Simulation summary

| Crystal | Symmetry | System | Theory | Remark | Result |
|---|---|---|---|---|---|
| AlN(0001) with 3/4 ML NH₂ and 1/4 ML NH₃ on the top-layer Al atoms | - | reaction N-H* + MoO2Cl2 → N-MoO2Cl* + HCl, 1.00 nm² periodic slab model | HSE06-D3(BJ)//r2SCAN+rVV10 | not checked against measurements; other bonds change too; the adsorbed by-product has given its proton to another atom; the polar slab has an unscreened field | ΔE, separated reactants → adsorbed products -1.52 eV; by-product desorption energy 1.00 eV |
| electron-induced cleavage of a free SnH₂(NH₂)₂ molecule into neutral SnH₂(NH₂), the NH₂⁺ fragment ion and 2 outgoing electrons | - | - | PBE0-D3(BJ)//ωB97X-D3(BJ) | not checked against measurements | Eth (thermochemical, 0 K) 14.09 eV |
| a-InGaZnO (In:Ga:Zn = 2:1:2) | - | O atom (bonded to 2 In, 1 Ga and 1 Zn; 2.68 Å from the defect) at an O vacancy holding one H (charge -1; as H on metal; the missing O was bonded to 2 In and 2 Zn; nearest metals Zn at 2.0 Å, In at 2.1 Å, In at 2.3 Å, Zn at 2.4 Å and Ga at 2.7 Å) | r2SCAN | not checked against measurements; a learned potential made the glass; it may ionize in a larger cell; metals trap two of the electrons, and in HSE06 such forms are almost never as stable as charge +1; without the cell's charged background, about 0.2 eV higher per unit of positive charge; with the core hole its sign may differ | initial-state O 1s core-level shift (CLS) from the mean O binding energy in the defect-free film 0.12 eV; initial-state O 1s core-level binding energy shift relative to the same atom in the defect-free structure 0.06 eV |
| surface step Rh(CH₃)Cl₂* + H* → RhCl₂* + CH₄* on the (111) face of rhodium | - | - | optB88-vdW//rev-vdW-DF2 | this method puts whole depositions too far uphill | reaction energy relative to isolated adsorbed species, without coadsorbate interactions -0.26 eV |
| [HfF₃(OH)(H₂O)₂] in water | - | octahedral coordination, spin singlet | B3LYP-D4/C-PCM with 12 explicit outer waters | - | ⟨d(Hf–F)⟩ 2.022 angstrom; ⟨r(Hf–OOH)⟩ 2.005 angstrom; mean Hf–O(water) bond distance 2.204 angstrom; number of hydrogen bonds donated to outer-sphere water molecules 5; number of solute–outer water hydrogen bonds with the solute as acceptor 4 |
| the reaction Ru(CH3C(CH2)CC(CH2)CH3)* → Ru* + CH3C(CH2)CC(CH2)CH3* on Ru(10-11) | - | - | harmonic transition-state theory on RPBE//rev-vdW-DF2 | only an estimate, as no saddle converged | log10 of the forward rate constant in s⁻¹ at 200 °C 7.9; log10 of the forward rate constant in s⁻¹ at 300 °C 8.9; log10 of the forward rate constant in s⁻¹ at 400 °C 9.6; log10 of the reverse rate coefficient in s⁻¹ per surface site at 300 °C, for unit coverages of the reacting species 3.7 |
| amorphous-phase HfO₂, θ(F) = 6.7 nm⁻² | - | ligand transfer F* + Al(CH3)3 → CH3* + AlF(CH3)2, which hands CH3 to a top Hf atom (originally bonded to 5 F and 1 O), in-plane supercell area: 1.19 nm2 | RPBE//r2SCAN+rVV10 | not checked against measurements; one patch of a glass that a learned potential made; the surface is metastable, as it has a lower form | adsorption energy E_ads prior to reaction, with negative values for exothermic adsorption -0.30 eV; net reaction energy including product desorption, relative to the separated reactants 0.27 eV; reaction energy before product desorption, relative to the separated reactants -0.48 eV; E_des of the gaseous product 0.75 eV |
| H loss from SiH₃N(C(CH₃)(NCH₃))(CH₃)* to give SiH₂N(C(CH₃)(NCH₃))(CH₃)* + H* on the Co/Si-terminated (100) facet of CoSi | - | - | rev-vdW-DF2 | it probably has a faster way to split | dTS(Si-H), breaking bond 2.20 angstrom; TS imaginary mode frequency with a frozen slab (absolute value) 406 1/cm; q_ads(TS), net Bader charge -0.25 e; ZPE difference between transition state and initial state -0.06 eV |
| indium gallium zinc oxide (InGaZnO₄) | #10 | substitutional Cr on the Ga site, Ga and Zn ordered in rows, charge +2, spin 1/2, about Cs symmetry, nucleus: O with 1 Cr at 1.63 Å and 2 Zn at 2.16 Å, 1.63 Å from the atom with the most spin | r2SCAN on HSE06 geometries | in a test radical the isotropic part was over 25% off the all-electron value | isotropic part of the ¹⁷O hyperfine tensor 9.17 MHz; oxygen-17 anisotropic hyperfine constant b, defined by A∥ = a + 2b 5.30 MHz |
| isolated neutral K–K atom pair | - | state: lowest found, energy reference: free atoms | scalar-relativistic PBE0 | not checked against measurements | interaction energy at a separation of 0.5 Å 841.9 eV; interaction energy at a separation of 0.6 Å 516.7 eV; interaction energy at a separation of 0.7 Å 338.5 eV; interaction energy at a separation of 0.8 Å 218.6 eV; interaction energy at a separation of 0.9 Å 142.0 eV; interaction energy at a separation of 1 Å 96.39 eV |
| Nb | Im-3m | in tension along [100], other stresses relaxed | r2SCAN | - | stored elastic energy at 1% elongation 0.9 meV per atom; stored elastic energy at 2.5% elongation 5.6 meV per atom; stored elastic energy at 5% elongation 21.2 meV per atom |
| amorphous TiO₂ with 4.1×10¹⁴ OH/cm² | - | reaction Ru(tmm)(CO)3 → Ru(tmm)(CO)2* + CO (Ru(tmm)(CO)3 = tricarbonyl(trimethylenemethane)ruthenium) at a full inhibitor layer of butylphosphonic acid (bound by BuPO3H2 + OH* → PC4H10O3* + H2O; 3.4 per nm²), less one molecule per cell,, 1.46 nm² periodic slab model | r2SCAN+rVV10 | not checked against measurements; one patch of a glass that a learned potential made; the reference layer relaxed to a lower form | ΔE, separated reactants → adsorbed products 1.95 eV; energy of the separated products relative to the separated reactants 2.08 eV |
| F interstitial in an amorphous In-Zn mixed oxide (In:Zn = 5:1 by moles of metal) | - | fluoride-type F with two In nearest neighbors (2.11, 2.12 Å), defect in the -1 state | r2SCAN | a learned potential made the glass | largest harmonic vibrational wavenumber with only the defect atoms free to move 471 1/cm; q_Bader of that F -0.80 e |
| bare RuAl (110) substrate | - | intact adsorbed TaCl5, areal coverage of 1.00 per square nanometer | r2SCAN on r2SCAN+rVV10 geometries | at best metastable, as a reacted form is lower | work function after adsorption 5.53 eV |
| a-InGaZnO (In:Ga:Zn = 1:1:4) | - | Zn atom (bonded to 4 O; 3.75 Å from the defect) at interstitial H (charge +1; as a hydroxyl; nearest metals Ga at 2.4 Å, Zn at 2.6 Å, In at 2.6 Å, Ga at 3.1 Å and Ga at 3.5 Å) | LAK on r2SCAN geometries | such values missed their lab check; a learned potential made the glass | QCC C_Q for Zn-67 -20.0 MHz |
| an isolated pair of neutral O and Si atoms | - | lowest electronic state found, spin-unrestricted | scalar-relativistic r2SCAN | - | ⟨S²⟩ at 0.1 Å 6.00; ⟨S²⟩ at 0.125 Å 2.00; ⟨S²⟩ at 0.15 Å 2.00; ⟨S²⟩ at 0.2 Å 2.01; ⟨S²⟩ at 0.25 Å 2.01; ⟨S²⟩ at 0.3 Å 2.01 |
| TaRhP | #62 | c > a > b | r2SCAN | - | lattice parameter along the a axis 6.310 angstrom; lattice constant b 3.735 angstrom; unit-cell edge length c 7.164 angstrom |
| amorphous indium-zinc oxide (1:3 In:Zn) | - | O atom (bonded to 2 In and 2 Zn; 2.67 Å from the defect) at an O vacancy (charge +2; the missing O was bonded to 4 In; nearest metals In at 2.2 Å, In at 2.5 Å, In at 2.6 Å, In at 2.6 Å and Zn at 2.9 Å) | r2SCAN | not checked against measurements; a learned potential made the glass; without the cell's charged background, about 0.2 eV higher per unit of positive charge; with the core hole its sign may differ | initial-state O 1s core-level shift (CLS) from the mean O binding energy in the defect-free film 0.63 eV; initial-state O 1s core-level binding energy shift relative to the same atom in the defect-free structure 0.47 eV |
| one Rh atom on free-standing nanoporous graphene with a H-terminated one-ring pore (6 C atoms removed, 6 rim atoms each bonded to one H) | - | activated state for permeation through the membrane | r2SCAN+rVV10 | - | energy cost of deforming the sheet 3.43 eV |
| SiClF(ads) → SiCl(ads) + F(ads) on NiSi(010) (Ni/Si termination, b < a < c) | - | - | optB88-vdW//rev-vdW-DF2 | the same calculation in rev-vdW-DF2 missed its lab check | forward activation barrier from the adsorbed reactant 0.39 eV |
| free-standing rock-salt (Fm-3m) MgO(210) slab with 5 cation layers | - | bare surfaces | HSE06 on r2SCAN+rVV10 geometries | this method missed its lab check; the k-mesh can miss a band edge | ionization energy from the bulk VBM averaged over both surfaces 5.94 eV |
| Al(N(CH₃)₂)(C₂H₅)₂ on the Al-terminated Al₃Ta(110) surface | - | - | rev-vdW-DF2 | some starts fell apart, so it may be short-lived | ZPE change on adsorption 0.02 eV; net Bader charge of the adsorbate -0.83 e; change in work function due to adsorption of one adsorbate per 1.4 nm² -0.43 eV; highest harmonic vibrational frequency of the adsorbate 3003 1/cm |
| gas-phase dissociative ionization e⁻ + Mg(SMe)2 → Mg(SMe) + SMe⁺ + 2 e⁻ | - | - | CCSD(T)//ωB97X-D3(BJ) | not checked against measurements | Eth (thermochemical, 0 K) 12.45 eV |
| gaseous TaCl4(NHtBu) | - | name: (tert-butylamido)tetrachlorotantalum | ωB97X-D3(BJ) | - | E_ZPE 3.925 eV |
| O interstitial near the amorphous Al₂O₃/amorphous InGaZn₄O₇ interface | - | in a-Al₂O₃, 1.4 Å from interface 2, bonded to 2 Al + 1 In for q = +1 and 2 Al + 1 In for q = -2 | TASK | one site in one model; shallow levels aren't counted; the defect moves or rebonds away from this site; its depth differs with its charge | stable defect charge at EF − EV = 0, with EV that of a-InGaZn₄O₇ 0.00 e; q at EF = E_CBM of amorphous InGaZn₄O₇ -2 e |
| a-Al₂O₃ with OH coverage of 7.2 nm⁻² | - | surface Al atom (bonded to 5 O, and to F of the adsorbate; 1.9 Å below the adsorbate-free surface's top heavy atom) beside intact adsorbed XeF2, areal coverage of 0.90 per square nanometer | PBEsol ΔSCF on r2SCAN+rVV10 geometries | its lab check passed, but had no case like this; one small patch, and a learned potential made the glass; the surface is metastable, as it has a lower form; at best metastable, as a reacted form is lower | Al 2p3/2 relative binding energy (substrate line set to zero) 0.84 eV |
| gas-phase dissociative ionization e⁻ + GeH(NMe2) → Ge(NMe2) + H⁺ + 2 e⁻ | - | - | r2SCAN-D4//ωB97X-D3(BJ) | not checked against measurements | Eth (thermochemical, 0 K) 16.47 eV |
| amorphous indium-gallium oxide (1:2 In:Ga) | - | H atom (of a hydroxyl; nearest O at 0.978 and 1.93 Å; its O has Ga at 2.09 Å (which has 5 O), In at 2.22 Å (6 O), Ga at 2.30 Å (5 O)) at interstitial H (charge -1; as a hydroxyl; nearest metals Ga at 2.5 Å, In at 2.6 Å, Ga at 2.6 Å, In at 2.8 Å and Ga at 2.9 Å) | LAK on r2SCAN geometries | such values missed their lab check, which had only other elements; a learned potential made the glass; metals trap two of the electrons, and in HSE06 such forms are almost never as stable as charge +1; includes a lasting rearrangement of the glass | NQCC C_Q for ²H 0.254 MHz; ηQ 0.08 |
| gaseous ZnMe(NEt2)⁺ | - | doublet, cation of: (diethylamido)(methyl)zinc | ωB97X-D3(BJ) | - | E_ZPE 4.721 eV |
| O2 on Se's site in free-standing monolayer PdSe2 (pentagonal) | - | - | r2SCAN+rVV10 | such values missed their lab check | acceptor ionization energy (0/-) 1.79 eV; (0/-) level's depth below the conduction band minimum -0.18 eV; vacuum-referenced (0/-1) charge transition level -3.83 eV |
| α-As2Te3 | C2/m | In on As's site, on the 4i site with 6 Te neighbours at a mean 2.87 Å | HSE06 | a further charge may be stable; this method missed its lab check | only stable charge state 0.00 e |
| oxygen vacancy in amorphous In–Ga–Zn–O (In:Ga:Zn = 3:2:1) | - | independent structural model 5 with 174 atoms | HSE06 (relaxed in HSE06) | a learned potential made the glass; not checked against measurements; the RPA puts such levels lower in energy | defect level +2/0 below EC (positive = below the CBM), with each charge state at its minimum-energy site -0.08 eV |